Simulation summary

Task: estimate the PBEsol result for MgCdZn4O6 (P3m1, trigonal) (+1% uniaxial strain parallel to [1-100]).
Answer: strain energy 0.374 meV per atom and uniaxial normal stress (compression negative) 1.011 GPa

Q: What does CHGNet 0.3.0 (machine-learned potential) give for CoPtAl2 (P4/mmm, tetragonal) (+2% equibiaxial strain in (001), other strain components zero)?
A: The strain energy is 12.10 meV per atom and the direction-averaged in-plane stress σ_ip (positive for tension) is 6.781 GPa.

Q: What does rigid-ion Morse (force field) give for Ge3SiO8 (Immm, orthorhombic) (-1.2% uniaxial strain parallel to [100])?
A: The strain energy is 1.958 meV per atom and the uniaxial normal stress (compression negative) is -5.771 GPa.

Q: What does optB88-vdW give for MoSTe (R3m, rhombohedral) (-0.8% (0001) biaxial strain)?
A: The strain energy is 1.859 meV per atom and the direction-averaged in-plane stress σ_ip (positive for tension) is -1.641 GPa.

Task: estimate the revPBE+D3(BJ) result for Sn2CSi5 (Cmm2, orthorhombic) (-1.5% uniaxial strain parallel to [010]).
Answer: strain energy 1.971 meV per atom and uniaxial normal stress (compression negative) -2.027 GPa

Q: What does r²SCAN+D4 give for In2Ga2SSe3 (P3m1, trigonal) (-2% uniaxial strain parallel to [11-20]) (remark: doubtful: it includes the strain energy of another functional's geometry)?
A: The strain energy is 2.268 meV per atom.

Task: estimate the PET-OMat-S (machine-learned potential) result for NbW (Cmmm, orthorhombic) (-1.5% uniaxial strain parallel to [010]).
Answer: strain energy 2.035 meV per atom and uniaxial normal stress (compression negative) -2.545 GPa

Q: What does PBEsol give for Cs2AgBiBr6 (P4/mmm, tetragonal) (+3% uniaxial strain parallel to [100])?
A: The strain energy is 3.782 meV per atom and the uniaxial normal stress (compression negative) is 1.183 GPa.

Q: What does MACE-MPA-0 (machine-learned potential) give for Co3NiSi8 (C2/m, monoclinic) (-1% (001) biaxial strain)?
A: The strain energy is 2.022 meV per atom and the direction-averaged in-plane stress σ_ip (positive for tension) is -2.511 GPa.

Task: estimate the PET-OMAD-S (machine-learned potential) result for Hf3Zr2N5 (R-3m, rhombohedral) (-2% uniaxial strain parallel to [1-100]).
Answer: strain energy 4.664 meV per atom and uniaxial normal stress (compression negative) -6.432 GPa

Q: What does EAM (force field) give for Ti2Co3Al3 (P-4m2, tetragonal) (+1.5% (001) biaxial strain) (remark: doubtful: it relaxed to a cell whose proportions differ from the given one's by over 8%)?
A: The strain energy is 2.227 meV per atom and the direction-averaged in-plane stress σ_ip (positive for tension) is 1.560 GPa.

Task: estimate the CHGNet 0.3.0 (machine-learned potential) result for SiC (P63/mmc, hexagonal) (-2% uniaxial strain parallel to [11-20]).
Answer: strain energy 5.260 meV per atom and uniaxial normal stress (compression negative) -10.72 GPa

Q: What does r²SCAN+D3(BJ) give for ZrGeTe4 (Cmc21, orthorhombic) (uniaxially strained by -3.6% along [001], zero transverse strain)?
A: The strain energy is 10.02 meV per atom and the uniaxial normal stress (compression negative) is -3.073 GPa.

Q: What does GFN1-xTB (tight binding) give for α-Si3N4 (P31c) (+0.8% biaxial strain in the (10-10) plane)?
A: The strain energy is 1.575 meV per atom and the direction-averaged in-plane stress σ_ip (positive for tension) is 2.732 GPa.

Q: What does MACE-MPA-0 (machine-learned potential) give for Hf2TiCN2 (I4mm) (-1% biaxial strain in the (001) plane)?
A: The strain energy is 4.397 meV per atom and the direction-averaged in-plane stress σ_ip (positive for tension) is -6.408 GPa.

Task: estimate the MACE-MPA-0 (machine-learned potential) result for lithium niobate-type TiFeO3 (+1% (0001) biaxial strain).
Answer: strain energy 1.567 meV per atom and direction-averaged in-plane stress σ_ip (positive for tension) 2.321 GPa

Q: What does PET-OMat-S+D3(BJ) (machine-learned potential) give for RbNa5S6 (Amm2, orthorhombic) (+1.5% (010) biaxial strain)?
A: The strain energy is 1.520 meV per atom and the direction-averaged in-plane stress σ_ip (positive for tension) is 0.648 GPa.

Task: estimate the PET-OMat-S (machine-learned potential) result for MgAl2CGe (P3m1, trigonal) (+2.4% uniaxial strain parallel to [0001]).
Answer: strain energy 1.900 meV per atom and uniaxial normal stress (compression negative) 1.683 GPa

Q: What does MACE-MPA-0 (machine-learned potential) give for ScZnAlO4 (R3m, rhombohedral) (+2% equibiaxial strain in (0001), other strain components zero)?
A: The strain energy is 10.33 meV per atom and the direction-averaged in-plane stress σ_ip (positive for tension) is 7.036 GPa.

Q: What does PBEsol give for thortveitite-type In2Si2O7 (+2% (001) biaxial strain)?
A: The strain energy is 5.765 meV per atom and the direction-averaged in-plane stress σ_ip (positive for tension) is 3.932 GPa.

Q: What does PBE+D3(BJ) give for CdI2-type SnSe2 (+1% uniaxial strain parallel to [1-100])?
A: The strain energy is 0.657 meV per atom and the uniaxial normal stress (compression negative) is 0.878 GPa.

Q: What does SevenNet-l3i5 (machine-learned potential) give for Pt5NiGe2Si2 (Cm) (-3% biaxial strain in the (001) plane)?
A: The strain energy is 17.56 meV per atom and the direction-averaged in-plane stress σ_ip (positive for tension) is -6.310 GPa.

Q: What does PET-OMAD-S (machine-learned potential) give for Cu6Al5 (C2/c, monoclinic) (+3% (001) biaxial strain)?
A: The strain energy is 8.142 meV per atom and the direction-averaged in-plane stress σ_ip (positive for tension) is 2.679 GPa.

Task: estimate the PBEsol result for Sn2GeSiO8 (Cmmm, orthorhombic) (-1.5% equibiaxial strain in (010), other strain components zero).
Answer: strain energy 11.02 meV per atom and direction-averaged in-plane stress σ_ip (positive for tension) -11.19 GPa